Ba₂HfGeO₆ (No. 123), uniaxially strained by +2% along [100] by GGA-PBEsol => strain energy per atom 4.115 meV per atom, axial stress under uniaxial loading (tensile positive) 4.879 GPa
MgCd3S2Se2 (R3m), +3% biaxial strain in the (0001) plane by PET-MAD-S 1.6 (machine-learned potential) => strain energy per atom 14.10 meV per atom, mean in-plane stress σ_∥ (positive = tensile) 3.480 GPa
Ba₂CoPO₆ (No. 225), FM ordering by LDA (remark: doubtful: it includes the strain energy of another functional's geometry) => formation enthalpy -2.40 eV per atom
Mg₂Zn₃Te₂O₃ (No. 1) by DD-r2SCANH => calculated minimum vertical band gap 2.145 eV
Ta₃Al₄ (No. 71) by rSCAN (remark: doubtful: it includes the strain energy of another functional's geometry) => formation enthalpy -0.21 eV per atom
trippkeite (copper(II) metaarsenite), biaxially strained by +1.5% in the (110) plane, cell otherwise fixed by r2SCAN+D3(BJ) => maximum spin magnetic moment on a single atom 0.677 μB, strain energy per atom 2.272 meV per atom, mean in-plane stress σ_∥ (positive = tensile) 1.972 GPa
Nb2Sn3Se10 (C2/m) by r2SCAN+rVV10 (remark: doubtful: the gap is so narrow that the bands may be crossed or inverted) => calculated minimum vertical band gap 0.230 eV
MgAl (No. 12) by HSE06 => calculated band gap 0.00 eV; vs lab value: MgAl (phase not stated): band gap 0 eV (metallic, no gap)
Zr₅Si₄ (No. 166) by GGA-PBEsol => density of states within about 0.2 eV of the Fermi energy 0.345 states/eV per atom
A15 V3Pt (Pm-3n) by WC => density of states within about 0.2 eV of the Fermi energy 1.464 states/eV per atom
Ta₂MoPd₉ (No. 123) by SevenNet-l3i5 (machine-learned potential) => bulk modulus 187 GPa
Zr₂NbMoS₈ (No. 44) by rVV10 => formation enthalpy -1.24 eV per atom
ordered Hf₀.₅Ti₀.₅CrN (No. 6) by GGA-PBEsol => magnetization M 0.16 Bohr magnetons per atom
TiCoIrAl (No. 93) by GGA-PBEsol => aggregate shear-wave velocity V_S 2.923 km/s, θ_D from the mean sound velocity 412.2 K
Ti₅CN₄ (No. 166) by GGA-PBEsol => volume per atom 9.4 Å^3/atom
LuWN₃ (No. 161) by PET-OMat-S (machine-learned potential) => lowest optical phonon frequency at Γ (imaginary shown as negative) 112.0 cm⁻¹